Computed values

Compound, Symmetry, Case, Method, Result
VNi5(110), C2/m, 9.4 Å thick, MEAM (force field), surface energy 2.19 J/m2
VNbO4(100), P-421m, 7.0 Å thick, vdW-DF, magnetic moment 0.22 μB/atom
BaBe2ZnB2O6F2, P-3, -, optPBE-vdW, theoretical widest gap near the Fermi level 5.349 eV; theoretical gap between filled and empty levels 5.349 eV
ordered Hf0.5Zr0.5Al2, F-43m, "Sc replacing Zr (ScZr), site fraction 1/4", GGA-PBEsol, substitution energy 0.18 eV